Calculated properties

## C [R-3m], [0001] axis strained uniaxially by +1%
vdW-DF3-opt1 results
calculated band gap: 0.00 eV
lab value: unstrained C (phase not stated): band gap = 5.48 eV (extrapolated to 0 K)

## Ru₂CoNi₂Al₃ [R3m], +3% [1-100] uniaxial strain, lateral dimensions fixed
DFT-PBEsol results
net magnetic moment: 0.32 μB per atom

## Lu₃AlO₆ [R3], at 9 GPa
mBJ results
mean electron effective mass: 0.55 electron masses

## CdBr2, sheet, +2% uniaxial strain in its plane, at right angles to a shortest lattice vector, other dimensions held
GLLB-SC results
calculated band gap: 5.45 eV

## AgTeS2 [Pmn21], at 4 GPa
r2SCAN+D3(BJ)-ATM results
calculated band gap: 0.00 eV

## PdP2 [Pa-3]
optB88-vdW results
shear modulus (Hill average): 88.46 GPa
Young's modulus (Hill average): 217.6 GPa
elastic constant C11: 302.2 GPa
elastic constant C12: 50.24 GPa
elastic constant C44: 69.59 GPa
Poisson's ratio (Hill average): 0.230

## YScIn2N4 [I-4m2], on the lattice of YScGa2N4
DFT-PBEsol results
hole mass (harmonic mean over directions): 0.767 m_e
median energy of the optical transitions: 5.619 eV

## Pb₂CdSnTe₄ [Imma], Imma-ordered, unlike-pair fraction 46%
DFT-r2SCAN results
formation energy: -0.41 eV per atom

## Ag2In4BiSbS4 [C222]
PBE0 results
calculated smallest direct gap: 0.564 eV

## TiTaFeRh [F-43m]
DFT-r2SCAN results
formation energy: -0.35 eV per atom

## Nb₂AlN [P6₃/mmc], (10-10) plane strained biaxially by +2.4%
DFT-HSE06 results
volume: 14.1 Å³ per atom

## PbOsF₆ [R-3m]
DFT-PBEsol results
volume: 13.6 Å³ per atom